With ωB97M-V/SMD//B3LYP-D4, we obtain for the first transition state in the aqueous cleavage of the Si-Si bond of Si(SiH3)2F-SiH3 (a cluster model of silicon) by water (helped by NH3) (3 further explicit waters, etchant at 1 mol/L, associative path; at this point: Si-O forms and H transfer) a Si-Si Wiberg bond order (bond to the leaving group) of 0.96, an intrinsic atomic orbital charge on the central Si of 0.56 e, an intrinsic atomic orbital charge on the leaving Si of 0.37 e and a Si-O Wiberg bond order (forming bond) of 0.36.